Simulation summary

methylated amorphous SiO₂ with 2.8 Si-CH₃/nm² and 1.4 OH/nm² (model of SiOCH), reaction O-H* + TiBr4 → O-TiBr3* + HBr, 1.45 nm² cell, gas at 10 Pa by transition-state theory on ωB97M-V//r²SCAN+rVV10 (remark: r2SCAN+rVV10 missed its lab check on sticking probabilities; one patch of a glass that a learned potential made; the slab may have a lower form) → Arrhenius activation energy for reaction from the adsorbed state (250 °C) 0.53 eV, log10 of the rate constant from the adsorbed state in s⁻¹ at 250 °C 7.8, log10 of the reverse rate constant in s⁻¹ at 250 °C 4.8, log10 of the reaction probability per surface collision at 250 °C -4.7
non-crystalline Si₃N₄ with 4.3 surface NH₂ and 4.3 surface NH per square nanometer, reaction C5HF6O2* + H2O → Hhfac + OH* at a full inhibitor layer of hexafluoroacetylacetone (enol) (bound by Hhfac + NH2* → C5HO2F6* + NH3; 1.7 per nm²), 1.16 nm² cell, gas at 10 Pa by transition-state theory on ωB97M-V//r²SCAN+rVV10 (remark: r2SCAN+rVV10 missed its lab check on layers' densities and losses; its edge-sharing tetrahedra may be unusually reactive; one patch of a glass that a learned potential made; the slab has a lower form) → Arrhenius activation energy for reaction from the adsorbed state (250 °C) 1.27 eV, log10 of the rate constant from the adsorbed state in s⁻¹ at 250 °C -1.7, log10 of the reverse rate constant in s⁻¹ at 250 °C -3.4, Arrhenius desorption energy E_des of the gaseous product, T = 250 °C 0.85 eV, log10 of the desorption rate constant of the gaseous product in s⁻¹ at 250 °C 9.1, log10 of the reaction probability per surface collision at 250 °C -14.9
bare W(110), reaction HfCpCl3 → Hf(C5H5)Cl2* + Cl* (HfCpCl3 = trichloro(cyclopentadienyl)hafnium) at a full inhibitor layer of acetic acid (bound by AcOH → C2H3O2* + ½ H2; 7.4 per nm²), 1.48 nm² cell, gas at 10 Pa by transition-state theory on r²SCAN+rVV10 (remark: not checked against measurements; the inhibitors move aside, over an unknown barrier; with estimated vibrations) → Arrhenius activation energy for reaction from the adsorbed state (250 °C) 2.51 eV, log10 of the pre-exponential factor for the reaction from the adsorbed state in s⁻¹ at 250 °C 12.2, log10 of the rate constant from the adsorbed state in s⁻¹ at 250 °C -12.0, log10 of the reverse rate constant in s⁻¹ at 250 °C 4.8, log10(forward TOF / s⁻¹) at 250 °C, without the back reaction -21.1
amorphous HfO₂ with 6.7 OH/nm², reaction AsH3 → AsH2* + H* (with the H going to the surface's O), 1.19 nm² cell, gas at 10 Pa by transition-state theory on ωB97M-V//r²SCAN+rVV10 (remark: r2SCAN+rVV10 missed its lab check on sticking probabilities; one patch of a glass that a learned potential made; other bonds change too) → Arrhenius activation energy for reaction from the adsorbed state (250 °C) 0.93 eV, log10 of the rate constant from the adsorbed state in s⁻¹ at 250 °C 2.8, log10 of the reverse rate constant in s⁻¹ at 250 °C 11.5, log10(forward TOF / s⁻¹) at 250 °C, without the back reaction -3.0
amorphous Al₂O₃ with 7.2 OH/nm², reaction [C2H3O2]* + MoCl5 → Cl* + [C2H3O2]MoCl4* at a full inhibitor layer of acetic acid (bound by AcOH + OH* → C2H3O2* + H2O; 5.4 per nm²), 1.11 nm² cell, gas at 10 Pa by transition-state theory on rev-vdW-DF2//r²SCAN+rVV10 (remark: not checked against measurements; an unconfirmed saddle; one patch of a glass that a learned potential made; other bonds change too; the reference layer relaxed to a lower form; the slab has a lower form; with estimated vibrations) → Arrhenius activation energy for reaction from the adsorbed state (400 °C) 2.12 eV, log10 of the rate constant from the adsorbed state in s⁻¹ at 400 °C -2.7, log10 of the reverse rate constant in s⁻¹ at 400 °C 4.6, log10(forward TOF / s⁻¹) at 400 °C, without the back reaction -11.7
clean ruthenium (0001) surface, reaction [C2H3O2]* + TiCl4 → Cl* + [C2H3O2]TiCl3* at a full inhibitor layer of acetic acid (bound by AcOH → C2H3O2* + ½ H2; 7.6 per nm²), 1.57 nm² cell, gas at 10 Pa by transition-state theory on r²SCAN+rVV10 (remark: not checked against measurements; the adsorbed precursor is ionized, so this holds only at about one per cell; with estimated vibrations) → Arrhenius activation energy for reaction from the adsorbed state (250 °C) 1.85 eV, log10 of the pre-exponential factor for the reaction from the adsorbed state in s⁻¹ at 250 °C 11.7, log10 of the rate constant from the adsorbed state in s⁻¹ at 250 °C -6.1